Simulation summary

3C-CSi (space group F4̄3m, No. 216), diffusion of interstitial Fe, +2 charge state by HSE (remark: At the highest saddle the closed shell isn't the lowest electronic state; If the spin changes on the way, to 4 unpaired electrons, the barrier in r2SCAN could be as low as 2.76 eV; If the spin changes on the way, to 4 unpaired electrons, the barrier in HSE06 could be as low as 2.55 eV; If the spin changes on the way, to 2 unpaired electrons, the barrier in r2SCAN in the smaller cell could be as low as 2.86 eV) → Em (3D) 3.53 eV